Simulation summary

r2SCAN gives an O atom (bonded to 1 In and 3 Zn; 3.54 Å from the defect) at an O vacancy (charge +2; the missing O was bonded to 4 Zn; nearest metals Zn at 2.0 Å, Zn at 2.1 Å, Zn at 2.3 Å, Zn at 2.5 Å and Zn at 3.5 Å) in indium zinc oxide (amorphous, 1 In per 2 Zn) (remark: not checked against measurements; a learned potential made the glass; includes a lasting rearrangement of the glass; without the cell's charged background, about 0.2 eV higher per unit of positive charge; with the core hole its sign may differ) an initial-state O 1s binding-energy shift (relative to its element's mean in the defect-free film) of 0.17 eV and an initial-state O 1s binding-energy shift (relative to the same atom without the defect) of -0.04 eV.
r2SCAN predicts that an O atom (bonded to 3 In; 3.01 Å from the defect) at an O vacancy with one H 3.7 Å away (charge -1; as H on metal; the missing O was bonded to 3 In; the metals nearest to the vacant site are In at 1.9 Å, In at 2.0 Å, In at 2.4 Å, In at 2.7 Å and Zn at 4.0 Å) in amorphous In-Zn oxide (In:Zn = 5:1) (remark: not checked against measurements; a learned potential made the glass; the structure isn't a minimum in HSE06; it may ionize in a larger cell; metals trap two of the electrons, and in HSE06 such forms are almost never as stable as charge +1; without the cell's charged background, about 0.2 eV higher per unit of positive charge; with the core hole its sign may differ) has an initial-state O 1s binding-energy shift (relative to its element's mean in the defect-free film) of -0.33 eV and an initial-state O 1s binding-energy shift (relative to the same atom without the defect) of 0.02 eV.
r2SCAN gives an O atom (bonded to 1 In, 1 Ga and 1 Zn; 3.66 Å from the defect) at an O vacancy holding one H (charge +1; as H on metal; the missing O was bonded to 1 In, 1 Ga and 1 Zn; nearest metals Ga at 1.9 Å, In at 2.1 Å, Zn at 2.2 Å, Ga at 3.5 Å and Zn at 3.6 Å) in amorphous In-Ga-Zn oxide (In:Ga:Zn = 1:4:1) (remark: not checked against measurements; a learned potential made the glass; without the cell's charged background, about 0.2 eV higher per unit of positive charge; with the core hole its sign may differ) an initial-state O 1s binding-energy shift (relative to its element's mean in the defect-free film) of -0.51 eV and an initial-state O 1s binding-energy shift (relative to the same atom without the defect) of 0.01 eV.
r2SCAN predicts that an O atom (bonded to 1 Ga and 3 Zn; 2.94 Å from the defect) at interstitial H (charge +1; as a hydroxyl; nearest metals Zn at 2.5 Å, Zn at 2.5 Å, Zn at 2.6 Å, Zn at 2.8 Å and Zn at 2.9 Å) in gallium zinc oxide (amorphous, 1 Ga per 5 Zn) (remark: not checked against measurements; a learned potential made the glass; includes a lasting rearrangement of the glass; without the cell's charged background, about 0.2 eV higher per unit of positive charge; with the core hole its sign may differ) has an initial-state O 1s binding-energy shift (relative to its element's mean in the defect-free film) of 0.15 eV and an initial-state O 1s binding-energy shift (relative to the same atom without the defect) of 0.32 eV.
r2SCAN predicts that an O atom (bonded to 1 In, 2 Ga and 1 Zn; 3.35 Å from the defect) at an O vacancy (charge +2; the missing O was bonded to 1 In, 1 Ga and 1 Zn; nearest metals In at 2.1 Å, Ga at 2.1 Å, Zn at 2.4 Å, In at 3.2 Å and Ga at 3.3 Å) in a-InGaZnO (In:Ga:Zn = 3:1:1) (remark: not checked against measurements; a learned potential made the glass; without the cell's charged background, about 0.2 eV higher per unit of positive charge; with the core hole its sign may differ) has an initial-state O 1s binding-energy shift (relative to its element's mean in the defect-free film) of 0.59 eV and an initial-state O 1s binding-energy shift (relative to the same atom without the defect) of 0.18 eV.
r2SCAN predicts that an O atom (of a hydroxyl; neighbours In at 2.15 Å (which has 6 O), In at 2.25 Å (6 O), In at 2.27 Å (6 O); H at 0.992 Å; 0.99 Å from the defect) at interstitial H (charge +1; as a hydroxyl; nearest metals In at 2.6 Å, In at 2.6 Å, In at 2.6 Å, In at 2.7 Å and In at 2.8 Å) in amorphous In$_2$O$_3$ (a-In$_2$O$_3$) (remark: not checked against measurements; a learned potential made the glass; without the cell's charged background, about 0.2 eV higher per unit of positive charge; with the core hole its sign may differ) has an initial-state O 1s binding-energy shift (relative to its element's mean in the defect-free film) of 1.20 eV and an initial-state O 1s binding-energy shift (relative to the same atom without the defect) of 1.63 eV.
r2SCAN predicts that an O atom (bonded to 3 In and 1 Ga; 2.98 Å from the defect) at an O vacancy (charge +2; the missing O was bonded to 4 In; nearest metals In at 2.2 Å, In at 2.4 Å, In at 2.7 Å, In at 2.8 Å and In at 3.5 Å) in amorphous In-Ga-Zn oxide (In:Ga:Zn = 10:1:1) (remark: not checked against measurements; a learned potential made the glass; without the cell's charged background, about 0.2 eV higher per unit of positive charge; with the core hole its sign may differ) has an initial-state O 1s binding-energy shift (relative to its element's mean in the defect-free film) of 0.40 eV and an initial-state O 1s binding-energy shift (relative to the same atom without the defect) of 0.12 eV.
r2SCAN predicts that an O atom (bonded to 2 In, 1 Ga and 1 Zn; 2.74 Å from the defect) at an O vacancy (charge +2; the missing O was bonded to 2 In and 2 Ga; nearest metals In at 2.2 Å, Ga at 2.3 Å, Ga at 2.4 Å, In at 2.7 Å and Ga at 3.3 Å) in amorphous InGaZnO$_4$ (a-InGaZnO$_4$) (remark: not checked against measurements; a learned potential made the glass; without the cell's charged background, about 0.2 eV higher per unit of positive charge; with the core hole its sign may differ) has an initial-state O 1s binding-energy shift (relative to its element's mean in the defect-free film) of 0.95 eV and an initial-state O 1s binding-energy shift (relative to the same atom without the defect) of 0.43 eV.